Within HSE06 on r2SCAN geometries, an O atom (bonded to 1 In and 3 Zn; 2.56 Å from the defect) at interstitial H (charge -1; as H on metal; nearest metals In at 1.8 Å, Zn at 1.8 Å, Zn at 2.8 Å, Zn at 2.9 Å and Zn at 3.0 Å) in amorphous indium zinc oxide with an atomic In:Zn ratio of 1:5 (remark: such values missed their lab check; a learned potential made the glass; usually not the lowest form at this charge) is found to have a quadrupole coupling C_Q of ¹⁷O of 2.46 MHz.
An O atom (bonded to 3 In and 1 Zn; 3.10 Å from the defect) at interstitial H (charge +1; as a hydroxyl; nearest metals Zn at 2.3 Å, Zn at 2.5 Å, In at 2.6 Å, In at 2.9 Å and Zn at 2.9 Å) in amorphous indium zinc oxide with an atomic In:Zn ratio of 1:3 was studied in HSE06 on r2SCAN geometries (remark: such values missed their lab check; a learned potential made the glass; includes a lasting rearrangement of the glass), where its quadrupole coupling C_Q of ¹⁷O equals 2.43 MHz.
An O atom (bonded to 4 In; 2.71 Å from the defect) at an O vacancy holding one H (charge +1; as H on metal; the missing O was bonded to 4 In; nearest metals In at 2.0 Å, In at 2.3 Å, In at 2.4 Å, In at 2.8 Å and In at 4.0 Å) in In2O3 in the amorphous phase was studied in HSE06 on r2SCAN geometries (remark: such values missed their lab check; a learned potential made the glass), where its quadrupole coupling C_Q of ¹⁷O equals 2.17 MHz.
Within HSE06 on r2SCAN geometries, an O atom (bonded to 1 In, 1 Ga and 1 Zn; 3.04 Å from the defect) at an O vacancy holding one H (charge +1; as H on metal; the missing O was bonded to 1 In and 2 Ga; nearest metals Ga at 1.9 Å, In at 2.1 Å, Ga at 2.4 Å, Zn at 2.8 Å and In at 3.6 Å) in amorphous phase of In-Ga-Zn-O with 1:2:1 cation stoichiometry (remark: such values missed their lab check; a learned potential made the glass) is found to have a quadrupole coupling C_Q of ¹⁷O of 6.29 MHz.
An O atom (bonded to 1 In and 2 Zn; 3.18 Å from the defect) at interstitial H (charge -1; as a hydroxyl; nearest metals Zn at 2.4 Å, In at 2.6 Å, In at 2.7 Å, Zn at 2.8 Å and In at 2.9 Å) in amorphous indium zinc oxide with an atomic In:Zn ratio of 2:1 was studied in LAK on r2SCAN geometries (remark: such values missed their lab check; a learned potential made the glass; it may ionize in a larger cell; metals trap two of the electrons, and in HSE06 such forms are almost never as stable as charge +1; includes a lasting rearrangement of the glass), where its quadrupole coupling C_Q of ¹⁷O equals 1.72 MHz.
An O atom (bonded to 1 In and 2 Ga at 1.83 to 2.10 Å) in amorphous phase of In-Ga-Zn-O with 2:3:1 cation stoichiometry (defect-free, quenched sample 3) was studied in r2SCAN (remark: such values missed their lab check; a learned potential made the glass), where its quadrupole coupling C_Q of ¹⁷O equals 4.78 MHz and its field-gradient asymmetry η equals 0.08.
Within r2SCAN, an O atom (bonded to 3 In and 1 Ga at 2.00 to 2.30 Å) in amorphous phase of In-Ga-Zn-O with 1:4:1 cation stoichiometry (defect-free, quenched sample 8) (remark: such values missed their lab check; a learned potential made the glass) is found to have a quadrupole coupling C_Q of ¹⁷O of 3.30 MHz and a field-gradient asymmetry η of 0.65.
Within r2SCAN, an O atom (bonded to 3 In and 1 Ga; to 2 In and 1 Ga without the defect; 3.05 Å from the defect) at an O vacancy with one H 3.4 Å away (charge -1; as H on metal; the missing O was bonded to 3 In and 1 Ga; the metals nearest to the vacant site are In at 1.5 Å, In at 2.0 Å, Ga at 2.2 Å, In at 3.3 Å and Ga at 3.6 Å) in amorphous indium gallium oxide with an atomic In:Ga ratio of 1:1 (remark: such values missed their lab check; a learned potential made the glass; metals trap two of the electrons, and in HSE06 such forms are almost never as stable as charge +1) is found to have a quadrupole coupling C_Q of ¹⁷O of -2.09 MHz and a field-gradient asymmetry η of 0.80.
An O atom (bonded to 1 Ga and 3 Zn at 1.93 to 2.07 Å) in amorphous Ga-Zn oxide (Ga:Zn = 1:5) (defect-free, quenched sample 6) was studied in HSE06 on r2SCAN geometries (remark: such values missed their lab check; a learned potential made the glass), where its quadrupole coupling C_Q of ¹⁷O equals 2.52 MHz.
An O atom (bonded to 3 Ga; 2.24 Å from the defect) at interstitial H (charge -1; as H on metal; nearest metals Ga at 1.7 Å, Ga at 1.9 Å, Ga at 2.7 Å, Ga at 3.3 Å and Ga at 3.4 Å) in amorphous gallium zinc oxide with an atomic Ga:Zn ratio of 5:1 was studied in r2SCAN (remark: such values missed their lab check; a learned potential made the glass; usually not the lowest form at this charge), where its quadrupole coupling C_Q of ¹⁷O equals 5.64 MHz and its field-gradient asymmetry η equals 0.23.
An O atom (bonded to 2 In and 2 Zn at 1.93 to 2.19 Å) in amorphous phase of In-Ga-Zn-O with 2:1:3 cation stoichiometry (defect-free, quenched sample 7) was studied in r2SCAN (remark: such values missed their lab check; a learned potential made the glass; the sign means little, as η is near 1), where its quadrupole coupling C_Q of ¹⁷O equals 2.32 MHz and its field-gradient asymmetry η equals 0.91.
An O atom (bonded to 3 Ga at 1.83 to 2.03 Å) in amorphous gallium zinc oxide with an atomic Ga:Zn ratio of 1:1 (defect-free, quenched sample 3) was studied in HSE06 on r2SCAN geometries (remark: such values missed their lab check; a learned potential made the glass), where its quadrupole coupling C_Q of ¹⁷O equals 5.28 MHz.
An O atom (bonded to 1 Ga and 3 Zn; 3.01 Å from the defect) at an O vacancy holding two H (charge +2; as one H on metal and a hydroxyl; the missing O was bonded to 1 In, 1 Ga and 2 Zn; nearest metals Zn at 2.0 Å, Zn at 2.0 Å, In at 2.2 Å, Ga at 2.4 Å and Zn at 3.4 Å) in amorphous phase of In-Ga-Zn-O with 1:1:2 cation stoichiometry was studied in LAK on r2SCAN geometries (remark: such values missed their lab check; a learned potential made the glass), where its quadrupole coupling C_Q of ¹⁷O equals 3.28 MHz.
Within r2SCAN, an O atom (bonded to 3 Ga at 1.78 to 2.00 Å) in Ga2O3 in the amorphous phase (defect-free, quenched sample 8) (remark: such values missed their lab check; a learned potential made the glass; the sign means little, as η is near 1) is found to have a quadrupole coupling C_Q of ¹⁷O of 4.93 MHz and a field-gradient asymmetry η of 0.93.
An O atom (bonded to 3 In and 1 Zn; 2.56 Å from the defect) at an O vacancy with one H 2.2 Å away (charge -1; as H on metal; the missing O was bonded to 1 In, 1 Ga and 2 Zn; the metals nearest to the vacant site are Zn at 1.4 Å, Ga at 1.5 Å, Zn at 2.0 Å, In at 2.4 Å and Zn at 3.4 Å) in amorphous phase of In-Ga-Zn-O with 4:2:3 cation stoichiometry was studied in r2SCAN (remark: such values missed their lab check; a learned potential made the glass; it may ionize in a larger cell; metals trap two of the electrons, and in HSE06 such forms are almost never as stable as charge +1), where its quadrupole coupling C_Q of ¹⁷O equals -3.23 MHz and its field-gradient asymmetry η equals 0.53.
Within HSE06 on r2SCAN geometries, an O atom (bonded to 3 In and 1 Ga at 2.00 to 2.31 Å) in amorphous phase of In-Ga-Zn-O with 3:1:1 cation stoichiometry (defect-free, quenched sample 6) (remark: such values missed their lab check; a learned potential made the glass) is found to have a quadrupole coupling C_Q of ¹⁷O of 2.98 MHz.
An O atom (bonded to 1 In and 3 Zn; 2.47 Å from the defect) at interstitial H (charge +1; as a hydroxyl; nearest metals Zn at 2.4 Å, Zn at 2.4 Å, Zn at 2.5 Å, Zn at 2.7 Å and In at 2.7 Å) in amorphous phase of In-Ga-Zn-O with 1:1:4 cation stoichiometry was studied in HSE06 on r2SCAN geometries (remark: such values missed their lab check; a learned potential made the glass), where its quadrupole coupling C_Q of ¹⁷O equals 4.12 MHz.
Within r2SCAN, an O atom (bonded to 3 In and 1 Ga; 2.69 Å from the defect) at an O vacancy holding two H (charge 0; as two H on metals; the missing O was bonded to 1 In and 2 Ga; nearest metals Ga at 2.0 Å, Ga at 2.2 Å, In at 2.3 Å, Ga at 2.8 Å and Ga at 3.5 Å) in amorphous In-Ga oxide (In:Ga = 1:2) (remark: such values missed their lab check; a learned potential made the glass) is found to have a quadrupole coupling C_Q of ¹⁷O of 2.17 MHz and a field-gradient asymmetry η of 0.69.
Within HSE06 on r2SCAN geometries, an O atom (bonded to 2 In and 1 Ga; 3.84 Å from the defect) at an O vacancy (charge 0; the missing O was bonded to 4 In; nearest metals In at 1.8 Å, In at 1.9 Å, In at 2.4 Å, In at 2.5 Å and Ga at 3.5 Å) in amorphous indium gallium oxide with an atomic In:Ga ratio of 2:1 (remark: such values missed their lab check; a learned potential made the glass) is found to have a quadrupole coupling C_Q of ¹⁷O of 4.92 MHz.
An O atom (bonded to 4 In; 3.95 Å from the defect) at interstitial H (charge -1; as a hydroxyl; nearest metals In at 2.6 Å, In at 2.6 Å, In at 2.7 Å, Zn at 2.9 Å and In at 2.9 Å) in amorphous indium zinc oxide with an atomic In:Zn ratio of 5:1 was studied in HSE06 on r2SCAN geometries (remark: such values missed their lab check; a learned potential made the glass; it may ionize in a larger cell; metals trap two of the electrons, and in HSE06 such forms are almost never as stable as charge +1; includes a lasting rearrangement of the glass), where its quadrupole coupling C_Q of ¹⁷O equals 1.07 MHz.
Within HSE06 on r2SCAN geometries, an O atom (bonded to 3 In and 1 Zn at 1.99 to 2.20 Å) in amorphous phase of In-Ga-Zn-O with 3:2:1 cation stoichiometry (defect-free, quenched sample 5) (remark: such values missed their lab check; a learned potential made the glass) is found to have a quadrupole coupling C_Q of ¹⁷O of -1.94 MHz.
An O atom (bonded to 2 Ga and 1 Zn; 2.72 Å from the defect) at interstitial H (charge -1; as a hydroxyl; nearest metals Zn at 2.4 Å, Ga at 2.4 Å, Ga at 2.6 Å, Ga at 2.8 Å and Zn at 3.1 Å) in amorphous phase of In-Ga-Zn-O with 1:3:6 cation stoichiometry was studied in HSE06 on r2SCAN geometries (remark: such values missed their lab check; a learned potential made the glass; metals trap two of the electrons, and in HSE06 such forms are almost never as stable as charge +1), where its quadrupole coupling C_Q of ¹⁷O equals 5.14 MHz.
Within r2SCAN, an O atom (bonded to 1 In and 3 Zn at 1.92 to 2.14 Å) in amorphous phase of In-Ga-Zn-O with 5:1:6 cation stoichiometry (defect-free, quenched sample 7) (remark: such values missed their lab check; a learned potential made the glass; the sign means little, as η is near 1) is found to have a quadrupole coupling C_Q of ¹⁷O of -1.95 MHz and a field-gradient asymmetry η of 0.95.
Within HSE06 on r2SCAN geometries, an O atom (bonded to 1 In and 2 Ga; 2.92 Å from the defect) at an O vacancy holding one H (charge -1; as H on metal; the missing O was bonded to 1 In and 2 Ga; nearest metals In at 1.9 Å, Ga at 2.0 Å, Ga at 2.8 Å, Ga at 3.5 Å and Ga at 3.6 Å) in amorphous indium gallium oxide with an atomic In:Ga ratio of 1:5 (remark: such values missed their lab check; a learned potential made the glass; it may ionize in a larger cell; metals trap two of the electrons, and in HSE06 such forms are almost never as stable as charge +1) is found to have a quadrupole coupling C_Q of ¹⁷O of 5.12 MHz.